Computed values

crystal  space group  case  theory  remark  result
tetragonal Cd2MgS3  I-4m2  -  DFT-PBEsol  -  wavenumber of the lowest-lying optical phonon at the Brillouin zone centre (negative if imaginary) 50.95 cm⁻¹; mean high-frequency relative permittivity 5.435
cubic LuBiAl2O6  Fm-3m  -  DFT-PBEsol  -  wavenumber of the lowest-lying optical phonon at the Brillouin zone centre (negative if imaginary) -294.8 cm⁻¹; mean high-frequency relative permittivity 6.185
ErHf  P-6m2  -  PET-OMat-S (machine-learned potential)  -  wavenumber of the lowest-lying optical phonon at the Brillouin zone centre (negative if imaginary) 81.59 cm⁻¹
cubic perovskite strontium zirconate  -  P = 6 GPa  rigid-ion Morse (force field)  -  wavenumber of the lowest-lying optical phonon at the Brillouin zone centre (negative if imaginary) 104.2 cm⁻¹
β-molybdenum disilicide  -  +3% (0001) biaxial strain, out-of-plane dimension fixed  PET-OMat-S (machine-learned potential)  -  wavenumber of the lowest-lying optical phonon at the Brillouin zone centre (negative if imaginary) 173.1 cm⁻¹
Hf3Mo2N5  R-3m  -  PET-OMat-S (machine-learned potential)  -  wavenumber of the lowest-lying optical phonon at the Brillouin zone centre (negative if imaginary) 83.09 cm⁻¹
orthorhombic Al2PAs  Pmn21  -  DFT-PBEsol  -  wavenumber of the lowest-lying optical phonon at the Brillouin zone centre (negative if imaginary) 71.73 cm⁻¹; mean high-frequency relative permittivity 8.990; directionally averaged long-wavelength refractive index 2.998
orthorhombic SiGe  Amm2  under biaxial strain of -1.2% in the (100) plane  GFN1-xTB (tight binding)  -  wavenumber of the lowest-lying optical phonon at the Brillouin zone centre (negative if imaginary) 54.09 cm⁻¹
orthorhombic Mg3CoF8  Cmmm  -  MACE-MPA-0 (machine-learned potential)  -  wavenumber of the lowest-lying optical phonon at the Brillouin zone centre (negative if imaginary) 96.80 cm⁻¹
cubic Mg4GeBr4  P-43m  -  PBE+D3(BJ)  doubtful  wavenumber of the lowest-lying optical phonon at the Brillouin zone centre (negative if imaginary) -89.01 cm⁻¹
trigonal PbSi7C8  P3m1  -  DFT-r2SCAN  -  wavenumber of the lowest-lying optical phonon at the Brillouin zone centre (negative if imaginary) 63.75 cm⁻¹
monoclinic Sc4AlGaN6  C2/m  -  DFT-r2SCAN  -  wavenumber of the lowest-lying optical phonon at the Brillouin zone centre (negative if imaginary) 42.14 cm⁻¹; mean high-frequency relative permittivity 8.219; directionally averaged long-wavelength refractive index 2.867